1. Pd₂₁Ge₈(110) surface (I4₁/a), outermost layer Pd₃Ge, subsurface Pd: DFT-r2SCAN work function 4.7 eV
2. Hf₆FeGa₂(11-20) surface (P-62m), outermost layer Hf, subsurface 2 Hf: DFT-r2SCAN work function 3.8 eV
3. YbAgSi(10-10) surface (P-62m), outermost layer Ag, subsurface Si: DFT-r2SCAN work function 4.2 eV
4. Y₃NiAl₃Ge₂(11-20) surface (P-62m), outermost layer 2 Al, subsurface NiGe₂: DFT-r2SCAN work function 4.2 eV